IrAl₃ [No. 194], Co substitutional on Ir, 12.5% Co by DFT-PBEsol => near-Fermi-level density of states (DOS, window half-width ≈ 0.4 eV) 0.226 states/eV per atom
NbCr₄Ga [No. 216], neutral Nb vacancy defect, 24-atom cell by DFT-PBEsol => near-Fermi-level density of states (DOS, window half-width ≈ 0.4 eV) 0.862 states/eV per atom
Rb₂CdZn₂S₄ [No. 12] by DFT-r2SCAN (remark: doubtful) => orientationally averaged effective hole mass (harmonic average) 0.977 m_e
ScAg₂CoF₇ [No. 74], Cl substitutional on F (next to 1 Sc), 1 in 28 by DFT-HSE06 (remark: not the ground state; doubtful) => calculated E_gap (HOMO-LUMO) 3.188 eV
rock-salt BaO [No. 225], Ge substitutional on O, 1 in 27 by DFT-r2SCAN => substitution energy E_sub 7.95 eV
La₂Y₃SbO₈I₂ [No. 107] by DFT-PBEsol => mixing energy relative to LaY₂O₄I and LaSb₂O₄I in the P4/mmm structure -26.65 meV per atom, orientationally averaged effective hole mass (harmonic average) 2.341 m_e
Fr₂HgF₆ [No. 225], neutral Fr vacancy defect, 36-atom cell, from the pure elements by MS-PBEl (remark: doubtful: it includes the strain energy of another functional's geometry) => E_f 5.85 eV
Al3PSb2 [Pm], neutral Sb vacancy (site 2 of 4), 48-atom cell, from the pure elements by MS-PBEl (remark: doubtful: it includes the strain energy of another functional's geometry) => E_f 3.31 eV
MgTi2Ir2 [P4/mbm] by MACE-MPA-0 (machine-learned potential) => shear modulus (VRH average) 41.50 GPa, Hill Young's modulus EH 113.4 GPa, elastic modulus C11 173.9 GPa, elastic modulus C12 149.4 GPa, elastic modulus C13 89.16 GPa, elastic modulus C33 273.7 GPa
Tl2CdSe2 [Pbam] by DFT-r2SCAN (remark: doubtful: two programs disagree under PBEsol) => a-axis lattice constant 6.293 Å
TaW3MoN5 [P3m1], Cl substituting for N (site 1 of 5), 1 in 20 by r²SCAN+D3(BJ)-ATM => substitution energy E_sub 5.27 eV
Ca₂ZrO₄ (100) [No. 55], 14.2 Å film by r²SCAN+D3(BJ)-ATM => ionisation energy 5.94 eV
FrNaH₂ [No. 129] by DFT-PBEsol => bulk modulus B0 14 GPa
VSb₃Se₈ [No. 166] by rVV10 => elastic modulus C13 17.67 GPa, elastic modulus C33 37.01 GPa, elastic modulus C44 8.35 GPa, largest local magnetic moment (spin contribution) 1.132 μB, νH 0.300
Mg₂Ge [No. 157], neutral Ge vacancy defect (site 2 of 2), 27-atom cell by WC => near-Fermi-level density of states (DOS, window half-width ≈ 0.4 eV) 0.276 states/eV per atom
Zr₂WGe₂ [No. 127] by DFT-r2SCAN => calculated band gap 0.00 eV